DFT results

We ran r²SCAN+rVV10 on adsorbed GeH4 on hydroxylated anatase-TiO2(001), 4.7 terminal OH/nm² (molecular adsorption, coverage 0.78 nm⁻²) (remark: the real surface's reconstruction is left out) and found that its smallest interatomic distance between non-bonded adsorbate H and surface Ti atoms is 3.21 angstrom and its maximum adsorption-induced Ge–H bond length change is 0.008 angstrom.

We ran HSE06 hybrid DFT on an O atom (bonded to 3 Zn at 1.96 to 2.09 Å and 1 Hf at 2.21 Å; 1.5 Å into the amorphous InGaZn4O7 from the interface) in a stack of amorphous HfO2 film on amorphous InGaZn4O7 (remark: one small model of the interface) and found that its q_IAO(O) in the ground state is -1.25 e.

We ran r²SCAN+rVV10 on the reaction Ru(tmm)(CO)3 → Ru(tmm)(CO)2* + CO* (Ru(tmm)(CO)3 = tricarbonyl(trimethylenemethane)ruthenium) at a full inhibitor layer of (dimethylamino)trimethylsilane (bound by SiMe3(NMe2) → SiC3H9* + C2H6N*; 1.3 per nm²) on bare TiSi2 (C54) (001) (A = 1.57 nm² per cell) (remark: not checked against measurements; from a constrained structure, not a true saddle; the inhibitors move aside, over an unknown barrier; the slab has a lower form) and found that its ΔE‡ relative to the separated reactants is -1.02 eV and its ΔE‡ shift of the TS level by the inhibitor (inhibited − uninhibited, best site on each) is 1.37 eV.

We ran r²SCAN+rVV10 on a free-standing (111) slab of polar orthorhombic (Pca21) ZrO2 with 5 cation layers (polarization along c, 1 F⁻ adsorbed on the positive surface and 1 H⁺ on the negative surface per 46 Å² cell) (remark: not checked against measurements; sensitive to the arrangement of H; the k-mesh can miss a band edge) and found that its bulk-referenced electron affinity (positive polarization face) is 3.20 eV and its bulk-referenced electron affinity (negative polarization face) is 2.07 eV.

We ran DD-PBE0 on HSE06 geometries on the germanium-zinc pair (Ge_Si–Zn_Si) in diamond cubic elemental silicon (charge +1, spin 3/2, about C3v symmetry, nucleus: Si with 4 Si at 2.36 Å, 5.95 Å from the atom with the most spin, mean of 6 alike) (remark: the ground state is unsure; probably depends on the cell's size; sensitive to the k-mesh) and found that its site spin magnetisation (Voronoi-cell integration) is 0.031 electrons.

We ran a collision-limit estimate on ωB97M(2)//PBE0-D3(BJ) on the gas-phase reaction Hf(iPr)(NMe2)3 → Hf(NMe2)3 + iPr (remark: not checked against measurements) and found that its common logarithm of an upper bound on the high-pressure-limit rate constant in s⁻¹ at 200 °C is -13.1, its common logarithm of an upper bound on the high-pressure-limit rate constant in s⁻¹ at 300 °C is -7.4 and its common logarithm of an upper bound on the high-pressure-limit rate constant in s⁻¹ at 400 °C is -3.4.

When the band of the rock of CH3 bonded to Si (mixed with the antisymmetric Si-C stretch of CH3 bonded to Si; the 3rd highest in wavenumber of 3 such; 3 modes per cell) at the reacting site after the step O-H* + SiMe3(NMe2) → O-SiMe3* + HNMe2 on hydroxylated monoclinic HfO2(-111) slab carrying 2.3 bridging and 2.3 terminal OH groups per square nanometer (in-plane cell area of 1.3 nm²) is calculated with r²SCAN+rVV10 (remark: the product may have lower forms), the contrib. of named motion to band is 69 %.

When the exchange reaction TiI4(g) + SiH2Cl2(g) → TiClI3(g) + SiH2ClI(g) is calculated with r²SCAN-D4//ωB97X-D3(BJ) (remark: not checked against measurements), the enthalpy barrier at 298 K with respect to the free reactants on the singlet potential energy surface is 103.7 kJ mol⁻¹.

We ran DFT (PBEsol) on Lu-doped rocksalt Al0.83Sc0.17N with 16.7% of the cation sites substituted (no applied stress, one SQS realization with cell contents Al32Sc8Lu8N48) (remark: the same calculation in r2SCAN+rVV10 missed its lab check) and found that its energy difference from the wurtzite phase, E − E_wurtzite is 91.3 meV per formula unit.

We ran transition-state theory with Eckart tunneling on PW6B95-D3(BJ)//ωB97X-D3(BJ) on the reaction of Rh(CH2CHCH2)3 with CH3OH to form Rh(CH2CHCH2)2(CH3O) and CH3CHCH2 in the gas phase (remark: the same calculation in ωB97M-V missed its lab check on rates) and found that its decadic logarithm of the reaction rate constant in cm³ per molecule per second at 100 °C in the high-pressure limit is -23.1, its decadic logarithm of the reaction rate constant in cm³ per molecule per second at 200 °C in the high-pressure limit is -21.4, its decadic logarithm of the reaction rate constant in cm³ per molecule per second at 300 °C in the high-pressure limit is -20.2 and its decadic logarithm of the reaction rate constant in cm³ per molecule per second at 400 °C in the high-pressure limit is -19.4.

We ran DD-PBE0 + transition-state theory with r²SCAN prefactors on H_i in amorphous InGaZnO4 with a low mass density of 5.24 g/cm³ (mean of the samples) (remark: a learned potential made the glass; the activation energy is too high, to judge by measurements) and found that its log₁₀(D / cm² s⁻¹) in charge state +1 at 100 °C is -18.7, its log₁₀(D / cm² s⁻¹) in charge state +1 at 200 °C is -15.1, its log₁₀(D / cm² s⁻¹) in charge state +1 at 300 °C is -12.8 and its log₁₀(D / cm² s⁻¹) in charge state +1 at 400 °C is -11.2.

We ran rev-vdW-DF2 on gaseous Cu(C10H11O2)2 (C10H11O2 has SMILES CC(C)c1cccc([O-])c(=O)c1) (from the crystal with space group P21/c, 2 formula units per primitive cell) and found that its μ is 0.00 D and its mean distance between bonded copper and oxygen atoms is 1.925 angstrom.

We ran r²SCAN molecular dynamics on one impact of a neutral 56 eV Ar atom on (0001)-oriented graphite (incident along the normal, aimed at a point 0.1 Å from the highest C atom, on a line that passes 0.10 Å from C at the top and 1.36 Å from C at the top, slab at 0 K, depths below the host's highest atom, negative above it) (remark: the total energy wasn't well conserved; one trajectory, not a mean) and found that its projectile kinetic energy at 0.8 fs is 56.03 eV, its projectile kinetic energy at 4.7 fs is 55.79 eV, its projectile kinetic energy at 8.7 fs is 53.64 eV, its projectile kinetic energy at 12.9 fs is 43.96 eV, its projectile kinetic energy at 16.7 fs is 24.30 eV and its projectile kinetic energy at 18.7 fs is 13.70 eV.

When Zr2Zn (I4/mmm, tetragonal) (r2SCAN-relaxed structure) is calculated with HSE06 + Boltzmann transport with a constant relaxation time (remark: the same calculation in r2SCAN missed its lab check on Hall coefficients for a constant mean free path; the lattice has imaginary phonons at 295 K in one or more functionals), the low-field Hall coefficient R0 for H ∥ a at T = 295 K is -3.96 ×10⁻¹⁰ m³/C, the normal Hall coefficient at 295 K in a weak magnetic field parallel to c (negative for n-type conduction) is -2.90 ×10⁻¹⁰ m³/C and the orientation-averaged normal Hall coefficient at 295 K (low field, negative for n-type conduction) is -3.61 ×10⁻¹⁰ m³/C.

We ran HSE06 hybrid DFT on RhTe2 (Pa-3) (r2SCAN structure) and found that its ballistic conductance per unit area across the (001) plane is 0.487 ×10¹⁵ S/m², its ballistic conductance per unit area across the (110) plane is 0.495 ×10¹⁵ S/m² and its ballistic conductance per unit area across the (111) plane is 0.482 ×10¹⁵ S/m².

We ran r²SCAN-D4//ωB97X-D3(BJ) on gaseous iBu (name: isobutyl radical) (remark: this method's mean absolute error is over its lab check's limit) and found that its AEA is -0.09 eV.

We ran r²SCAN+rVV10 on interstitial silicon (Si_i) in tellurium-I and found that its Bader charge of the Si atom in charge state +2 is 0.58 e, its Bader charge of the Si atom in charge state +1 is 0.76 e and its Bader charge of the Si atom in charge state 0 is 0.65 e.

When an O atom (bonded to 2 Ga and 2 Zn; 3.36 Å from the defect) at an O vacancy (charge +2; the missing O was bonded to 2 Ga and 2 Zn; nearest metals Zn at 1.6 Å, Zn at 2.1 Å, Ga at 2.4 Å, Ga at 2.9 Å and Zn at 3.1 Å) in amorphous oxide of Ga and Zn in the atomic ratio 1:2 is calculated with r2SCAN meta-GGA (remark: not checked against measurements; a learned potential made the glass; includes a lasting rearrangement of the glass; without the cell's charged background, about 0.2 eV higher per unit of positive charge; with the core hole its sign may differ), the initial-state ΔBE(O 1s) vs. the O mean in the defect-free film is -0.06 eV and the initial-state contribution to the O 1s binding energy shift, referenced to the same atom with no defect present is -0.26 eV.

When Nb4AlC3 MAX phase (r2SCAN-relaxed structure) is calculated with LAK, the average Fermi velocity is 4.28 ×10⁵ m/s.

When the twin boundary on (42-63) in WC-type MoP is calculated with DFT (PBEsol) (remark: not checked against measurements), the W_sep (work of separation) is 3.30 J/m².

When cobalt at the hafnium position (Co_Hf) in ordered Hf0.5Zr0.5O2 (Pc, monoclinic) (chemically ordered alloy, most stable configuration at every charge state) is calculated with r2SCAN meta-GGA (remark: the supercell may bias an open shell's anisotropy; not checked against measurements), the change in formation energy per unit tensile biaxial strain in the (001) plane for charge state -2 with the Fermi level at the valence band maximum is -15 meV/% and the formation energy change per unit tensile strain under [100] uniaxial stress, q = -2, EF at the valence band maximum is 35 meV/%.

When a surface O atom (bonded to H and 3 Mg, and to Hf of the adsorbate; 0.2 Å above the adsorbate-free surface's top heavy atom; one of 2 alike) beside the adsorbed product of the step O-H* + HfCl4 → O-HfCl3* + HCl on hydroxylated MgO(111) surface with 13.1 bridging OH groups per nm² (adsorbed at an areal density of 1.09/nm²) is calculated with r²SCAN on r²SCAN+rVV10 geometries (remark: the product may have lower forms), the Q_Bader of O (ground state) is -1.43 e and the QTAIM charge of O in the presence of the core hole, including the hole's charge is -0.91 e.

When the aqueous cleavage of the Si-N bond of Si(NH2)3-NHCH3 (a cluster model of SiCN) by HF2⁻ (3 further explicit waters, etchant at 1 mol/L, associative path) is calculated with PBE0-D3(BJ)/SMD//B3LYP-D4 (remark: this method missed its lab check), the ΔGRC relative to isolated reactants (T = 25 °C) is 2.9 kJ mol⁻¹, the Gibbs energy of activation Δ‡G for TS1 measured from the isolated reactants (formation of the Si-F bond, 25 °C) is 31.0 kJ mol⁻¹, the ΔG(INT) vs. separated reactants (adduct, 25 °C) is -25.7 kJ mol⁻¹, the Gibbs free energy of TS2 (Si–N bond cleavage) relative to the separated reactants at 25 °C is -4.7 kJ mol⁻¹ and the Gibbs energy ΔG of the post-reactive complex relative to the reactants at infinite separation (25 °C) is -47.6 kJ mol⁻¹.

When the 81 O atoms in amorphous oxide of In and Zn in the atomic ratio 1:3 (quenched, defect-free, sample ID 2) is calculated with r²SCAN with semicore states (remark: such values missed their lab check; a learned potential made the glass), the mean absolute C_Q(¹⁷O) (all sites) is 2.32 MHz, the mean oxygen-17 quadrupolar coupling magnitude C_Q for the 5 atoms with 3 metal nearest neighbours is 4.07 MHz, the mean oxygen-17 quadrupolar coupling magnitude C_Q for the 67 atoms with 4 metal nearest neighbours is 2.22 MHz and the mean oxygen-17 quadrupolar coupling magnitude C_Q for the 9 atoms with 5 metal nearest neighbours is 2.12 MHz.

When the reaction Ru(CH3)Cp(CO)2* → Ru(CH3)(CO)2* + (Cp)* on Ru(0001) is calculated with r²SCAN+rVV10//rev-vdW-DF2 (remark: this method puts whole depositions too far uphill), the ΔrE for separately adsorbed species is -1.06 eV.

When the reaction TaH* + H* → Ta* + H2* on N-terminated ε-TaN(10-11) is calculated with harmonic transition-state theory on r²SCAN+rVV10//rev-vdW-DF2 (remark: the same calculation in rev-vdW-DF2 missed its lab check on barriers; probably too high; no saddle, and the path may rise further; a reactant or product has no intact minimum), the log10(kf/s⁻¹) at 200 °C, per site at unit coverages is -7.5, the log10(kf/s⁻¹) at 300 °C, per site at unit coverages is -3.2 and the log10(kf/s⁻¹) at 400 °C, per site at unit coverages is -0.1.

We ran HSE06 on r²SCAN+rVV10 geometries on Mg-doped tetragonal (P42/nmc) ZrO2 with Mg on 9.38% of cation sites and compensating vacancies on 4.69% of O sites (no applied stress, one SQS realization with cell contents Zr29Mg3O61) (remark: not checked against measurements; a more distorted form of the stress-free polar phase is lower) and found that its offset of the highest occupied level from that of the polar Pca2_1 phase, aligned at the anions is -0.23 eV and its CBM relative to the polar Pca21 phase's CBM, anion-aligned is 0.28 eV.

When TS(MoOF4 + HCl → Mo(OH)ClF4, gas-phase addition) (on the singlet potential energy surface) is calculated with ωB97X-D3(BJ), the imag. freq. (abs. value) is 1299 1/cm and the sum of Hirshfeld charges on the atoms of the first reactant is 0.00 e.

When a Si dangling bond (backed by two Si and one O) with Sb in place of the Si near the interface of HfO2 on Si(001) (distance from interface 1 0.5 Å, within Si, upper (001) face adjoining HfO2) is calculated with r2SCAN meta-GGA (remark: one site in one model; one charge is only metastable; the same calculation in HSE06 missed its lab check), the Et − Ev (0/-1), Si is 0.86 eV, the Et − Ev (0/-2), Si is 0.87 eV and the Et − Ev (-1/-2), Si is 0.88 eV.

When the arsenic-oxygen pair (As_Ga–O_As) in zinc-blende gallium monoarsenide (charge -1, Cs symmetry, local vibrational mode: the 2nd highest of 2) is calculated with PBEsol at r²SCAN's lattice (remark: may depend on the cell's size and k-points), the harmonic frequency is 332 1/cm.

We ran ωB97M-V//PBE0-D3(BJ) on the gas-phase reaction P(iPr)3 → PH(iPr)2 + propene (remark: not checked against measurements) and found that its ΔH^‡(298 K), single step is 302.2 kJ mol⁻¹, its one-step free-energy barrier, ΔG‡, at T = 298 K and p = 1 bar is 301 kJ mol⁻¹, its one-step free-energy barrier, ΔG‡, at T = 500 K and p = 1 bar is 300 kJ mol⁻¹ and its one-step free-energy barrier, ΔG‡, at T = 700 K and p = 1 bar is 300 kJ mol⁻¹.

When the layered Ruddlesden-Popper perovskite Sr4Ti3O10 ((001) film at +3% biaxial strain, space group Aea2) is calculated with DFT-LDA (remark: not checked against measurements; the Ruddlesden-Popper cell can't hold tilts that may lower it), the strain energy with respect to the stress-free structure is 290.8 meV per formula unit and the mean in-plane stress σ∥ (tension positive) is 6.4 GPa.